Q: What does r2SCAN+rVV10 give for W(CO)6 adsorbate on Si(110) with a complete Si–H termination layer (coverage 0.80 per nm², intact)?
A: The surface deformation energy is 0.00 eV, the E(adsorbate in adsorbed geometry) − E(relaxed free adsorbate) is 0.00 eV, the interaction energy between the distorted adsorbate and distorted surface is -0.34 eV and the nonlocal dispersion contribution to the adsorption energy is -0.27 eV.

Q: What does r2SCAN+rVV10 give for N/GaAs(110) (atomic adsorption, surface precovered with one OH per top Ga and one H per top As) (coverage 0.74 per nm²) (remark: the surface is metastable, as it has a lower form; at best metastable, as a reacted form is lower in r2SCAN+rVV10; a bond of the surface opens)?
A: The surface deformation energy is 2.43 eV, the interaction energy between the distorted adsorbate and distorted surface is -5.58 eV, the nonlocal dispersion contribution to the adsorption energy is -0.11 eV, the ΔZPE of adsorption is 0.10 eV and the ω_max of the adsorbate (harmonic) is 752 cm^-1.

Task: estimate the r2SCAN+rVV10 result for MoO2Cl2/IrO2(110), clean surface (coverage 0.83 per nm², intact) (remark: the thin slab distorts; at best metastable, as a reacted form is lower in r2SCAN+rVV10).
Answer: surface deformation energy 0.22 eV, E(adsorbate in adsorbed geometry) − E(relaxed free adsorbate) 0.21 eV, interaction energy between the distorted adsorbate and distorted surface -3.35 eV, nonlocal dispersion contribution to the adsorption energy -0.50 eV, ΔZPE of adsorption 0.03 eV and ω_max of the adsorbate (harmonic) 870 cm^-1

Q: What does r2SCAN+rVV10 give for H2 on GaN(0001) where each top Ga atom carries either OH (three in four) or H2O (one in four) (coverage 0.95 per nm², intact) (remark: the slab has an unscreened polarization field; the surface is metastable, as it has a lower form)?
A: The surface deformation energy is 0.00 eV, the E(adsorbate in adsorbed geometry) − E(relaxed free adsorbate) is 0.00 eV, the interaction energy between the distorted adsorbate and distorted surface is -0.07 eV, the nonlocal dispersion contribution to the adsorption energy is -0.03 eV, the ΔZPE of adsorption is 0.06 eV and the ω_max of the adsorbate (harmonic) is 4357 cm^-1.

Task: estimate the r2SCAN+rVV10 result for BCl3 adsorbed on bare Re(0001) (coverage 0.95 per nm², intact) (remark: at best metastable, as a reacted form is lower in r2SCAN+rVV10).
Answer: surface deformation energy 0.19 eV, E(adsorbate in adsorbed geometry) − E(relaxed free adsorbate) 2.12 eV, interaction energy between the distorted adsorbate and distorted surface -4.36 eV, nonlocal dispersion contribution to the adsorption energy -0.58 eV, ΔZPE of adsorption -0.01 eV and ω_max of the adsorbate (harmonic) 576 cm^-1

Q: What does r2SCAN+rVV10 give for GaEt3 adsorbed on bare Pd(111) (coverage 0.95 per nm², intact) (remark: at best metastable, as a reacted form is lower in r2SCAN+rVV10)?
A: The surface deformation energy is 0.01 eV, the E(adsorbate in adsorbed geometry) − E(relaxed free adsorbate) is 0.25 eV, the interaction energy between the distorted adsorbate and distorted surface is -1.94 eV and the nonlocal dispersion contribution to the adsorption energy is -0.82 eV.

Q: What does r2SCAN+rVV10 give for Me2Al(OiPr) on bare Cu(100) (coverage 0.99 per nm², intact)?
A: The surface deformation energy is 0.12 eV, the E(adsorbate in adsorbed geometry) − E(relaxed free adsorbate) is 1.05 eV, the interaction energy between the distorted adsorbate and distorted surface is -3.00 eV and the nonlocal dispersion contribution to the adsorption energy is -0.67 eV.

Q: What does r2SCAN+rVV10 give for CO on chlorine-treated α-Al2O3(0001) with 5.1/nm² terminal Cl and 5.1/nm² bridging OH (coverage 0.73 per nm², intact)?
A: The surface deformation energy is 0.15 eV, the E(adsorbate in adsorbed geometry) − E(relaxed free adsorbate) is 0.00 eV, the interaction energy between the distorted adsorbate and distorted surface is -0.41 eV, the nonlocal dispersion contribution to the adsorption energy is -0.14 eV, the ΔZPE of adsorption is 0.05 eV and the ω_max of the adsorbate (harmonic) is 2224 cm^-1.

Task: estimate the r2SCAN+rVV10 result for RuCp2 adsorbed on hydroxylated monoclinic ZrO2(001), with 7.5 bridging OH per nm² (coverage 0.93 per nm², intact).
Answer: surface deformation energy 0.08 eV, E(adsorbate in adsorbed geometry) − E(relaxed free adsorbate) 0.05 eV, interaction energy between the distorted adsorbate and distorted surface -0.85 eV and nonlocal dispersion contribution to the adsorption energy -0.49 eV

Q: What does r2SCAN+rVV10 give for C2H6 adsorbate on bixbyite In2O3(111) bearing 3.4 bridging F per nm² from fluorination (coverage 0.56 per nm², intact)?
A: The surface deformation energy is 0.01 eV, the E(adsorbate in adsorbed geometry) − E(relaxed free adsorbate) is 0.02 eV, the interaction energy between the distorted adsorbate and distorted surface is -0.48 eV and the nonlocal dispersion contribution to the adsorption energy is -0.23 eV.

Task: estimate the r2SCAN+rVV10 result for trimethylchlorosilane (TMCS) adsorbed on clean Au(111) (coverage 0.86 per nm², intact) (remark: the real surface's reconstruction is left out).
Answer: surface deformation energy 0.00 eV, E(adsorbate in adsorbed geometry) − E(relaxed free adsorbate) 0.01 eV, interaction energy between the distorted adsorbate and distorted surface -0.60 eV and nonlocal dispersion contribution to the adsorption energy -0.41 eV

Task: estimate the r2SCAN+rVV10 result for trisilylamine adsorbed on fluorinated rutile TiO2(110), with 5.2 terminal F and 5.2 bridging F per nm² (coverage 0.87 per nm², intact) (remark: the gap nearly closes, so it's sensitive to the cell and method; the surface is metastable, as it has a lower form; at best metastable, as a reacted form is lower in r2SCAN+rVV10).
Answer: surface deformation energy 0.01 eV, E(adsorbate in adsorbed geometry) − E(relaxed free adsorbate) 0.04 eV, interaction energy between the distorted adsorbate and distorted surface -0.47 eV and nonlocal dispersion contribution to the adsorption energy -0.31 eV

Q: What does r2SCAN+rVV10 give for B2H6 on F-functionalized α-cristobalite SiO2(101) (4.9 F per nm²) (coverage 0.61 per nm², intact)?
A: The surface deformation energy is 0.00 eV, the E(adsorbate in adsorbed geometry) − E(relaxed free adsorbate) is 0.00 eV, the interaction energy between the distorted adsorbate and distorted surface is -0.25 eV and the nonlocal dispersion contribution to the adsorption energy is -0.15 eV.

Task: estimate the r2SCAN+rVV10 result for NH2 on 4H-polytype SiC(000-1) whose top C atoms each carry one H (coverage 1.02 per nm², intact) (remark: at best metastable, as a reacted form is lower in r2SCAN+rVV10; a bond of the surface opens).
Answer: surface deformation energy 4.05 eV, E(adsorbate in adsorbed geometry) − E(relaxed free adsorbate) 0.02 eV, interaction energy between the distorted adsorbate and distorted surface -4.59 eV, nonlocal dispersion contribution to the adsorption energy -0.07 eV, ΔZPE of adsorption 0.19 eV and ω_max of the adsorbate (harmonic) 3586 cm^-1

Q: What does r2SCAN+rVV10 give for SiHCl3 on hydroxyl-covered wurtzite ZnO(0001), bridging OH density 5.6 nm⁻² (coverage 0.92 per nm², intact) (remark: the slab has an unscreened polarization field; at best metastable, as a reacted form is lower in r2SCAN+rVV10; a bond of the surface opens)?
A: The surface deformation energy is 1.19 eV, the E(adsorbate in adsorbed geometry) − E(relaxed free adsorbate) is 2.23 eV, the interaction energy between the distorted adsorbate and distorted surface is -5.21 eV, the nonlocal dispersion contribution to the adsorption energy is -0.41 eV, the ΔZPE of adsorption is 0.03 eV and the ω_max of the adsorbate (harmonic) is 2263 cm^-1.

Task: estimate the r2SCAN+rVV10 result for adsorbed O2 on rutile GeO2(110) after fluorination to 5.6 terminal plus 5.6 bridging F per nm² (coverage 0.93 per nm², intact).
Answer: surface deformation energy 0.00 eV, E(adsorbate in adsorbed geometry) − E(relaxed free adsorbate) 0.00 eV, interaction energy between the distorted adsorbate and distorted surface -0.13 eV, nonlocal dispersion contribution to the adsorption energy -0.09 eV, ΔZPE of adsorption 0.02 eV and ω_max of the adsorbate (harmonic) 1629 cm^-1

Q: What does r2SCAN+rVV10 give for CF4 adsorbed on a free monolayer of WSe2 (coverage 0.66 per nm², intact)?
A: The surface deformation energy is 0.00 eV, the E(adsorbate in adsorbed geometry) − E(relaxed free adsorbate) is 0.00 eV, the interaction energy between the distorted adsorbate and distorted surface is -0.18 eV, the nonlocal dispersion contribution to the adsorption energy is -0.14 eV, the ΔZPE of adsorption is 0.01 eV and the ω_max of the adsorbate (harmonic) is 1238 cm^-1.

Q: What does r2SCAN+rVV10 give for W(CO)6 on clean Si0.5Ge0.5(100)-p(2×2) with buckled dimers (coverage 0.82 per nm², intact) (remark: one random arrangement of the alloy)?
A: The surface deformation energy is 0.01 eV, the E(adsorbate in adsorbed geometry) − E(relaxed free adsorbate) is 0.01 eV, the interaction energy between the distorted adsorbate and distorted surface is -0.54 eV and the nonlocal dispersion contribution to the adsorption energy is -0.39 eV.

Q: What does r2SCAN+rVV10 give for RuCp2 adsorbed on zinc-blende ZnS(110), with one H2S for each top Zn, a third of them split into SH and H (coverage 0.82 per nm², intact) (remark: the surface is metastable, as it has a lower form)?
A: The surface deformation energy is 0.03 eV, the E(adsorbate in adsorbed geometry) − E(relaxed free adsorbate) is 0.03 eV, the interaction energy between the distorted adsorbate and distorted surface is -0.78 eV and the nonlocal dispersion contribution to the adsorption energy is -0.42 eV.

Q: What does r2SCAN+rVV10 give for Cl2/In0.5Ga0.5As(110), clean surface (coverage 0.69 per nm², intact) (remark: the alloy is an ordered stand-in; at best metastable, as a reacted form is lower in r2SCAN+rVV10)?
A: The surface deformation energy is 0.16 eV, the E(adsorbate in adsorbed geometry) − E(relaxed free adsorbate) is 0.66 eV, the interaction energy between the distorted adsorbate and distorted surface is -1.53 eV, the nonlocal dispersion contribution to the adsorption energy is -0.18 eV, the ΔZPE of adsorption is 0.01 eV and the ω_max of the adsorbate (harmonic) is 258 cm^-1.

Task: estimate the r2SCAN+rVV10 result for SiF4 bound to hydroxylated monoclinic HfO2(001), areal density of bridging OH 7.6/nm² (coverage 0.95 per nm², intact).
Answer: surface deformation energy 0.81 eV, E(adsorbate in adsorbed geometry) − E(relaxed free adsorbate) 3.23 eV, interaction energy between the distorted adsorbate and distorted surface -5.57 eV, nonlocal dispersion contribution to the adsorption energy -0.33 eV, ΔZPE of adsorption 0.03 eV and ω_max of the adsorbate (harmonic) 948 cm^-1

Q: What does r2SCAN+rVV10 give for adsorbed CO2 on rutile SnO2(110) after fluorination to 4.7 terminal plus 4.7 bridging F per nm² (coverage 0.78 per nm², intact)?
A: The surface deformation energy is 0.01 eV, the E(adsorbate in adsorbed geometry) − E(relaxed free adsorbate) is 0.00 eV, the interaction energy between the distorted adsorbate and distorted surface is -0.35 eV, the nonlocal dispersion contribution to the adsorption energy is -0.13 eV, the ΔZPE of adsorption is 0.02 eV and the ω_max of the adsorbate (harmonic) is 2417 cm^-1.

Task: estimate the r2SCAN+rVV10 result for NH2 adsorbate on Ge(111) with a complete Ge–H termination layer (coverage 0.80 per nm², intact) (remark: at best metastable, as a reacted form is lower in r2SCAN+rVV10; a bond of the surface opens).
Answer: surface deformation energy 1.75 eV, E(adsorbate in adsorbed geometry) − E(relaxed free adsorbate) 0.03 eV, interaction energy between the distorted adsorbate and distorted surface -2.58 eV, nonlocal dispersion contribution to the adsorption energy -0.12 eV, ΔZPE of adsorption 0.18 eV and ω_max of the adsorbate (harmonic) 3548 cm^-1

Q: What does r2SCAN+rVV10 give for acetylacetone (enol) adsorbed on hydroxylated MgO(111), with 13.1 bridging OH per nm² (coverage 1.09 per nm², intact) (remark: at best metastable, as a reacted form is lower in r2SCAN+rVV10)?
A: The surface deformation energy is 0.11 eV, the E(adsorbate in adsorbed geometry) − E(relaxed free adsorbate) is 0.02 eV, the interaction energy between the distorted adsorbate and distorted surface is -0.73 eV and the nonlocal dispersion contribution to the adsorption energy is -0.37 eV.

Q: What does r2SCAN+rVV10 give for O2 adsorbed on graphite(0001) (coverage 0.77 per nm², intact)?
A: The surface deformation energy is 0.00 eV, the E(adsorbate in adsorbed geometry) − E(relaxed free adsorbate) is 0.00 eV, the interaction energy between the distorted adsorbate and distorted surface is -0.13 eV, the nonlocal dispersion contribution to the adsorption energy is -0.09 eV, the ΔZPE of adsorption is 0.01 eV and the ω_max of the adsorbate (harmonic) is 1572 cm^-1.

Task: estimate the r2SCAN+rVV10 result for W(CO)6 on unpassivated, bare Ni(111) (coverage 1.20 per nm², intact) (remark: at best metastable, as a reacted form is lower in r2SCAN+rVV10).
Answer: surface deformation energy 0.18 eV, E(adsorbate in adsorbed geometry) − E(relaxed free adsorbate) 2.60 eV, interaction energy between the distorted adsorbate and distorted surface -5.53 eV and nonlocal dispersion contribution to the adsorption energy -0.98 eV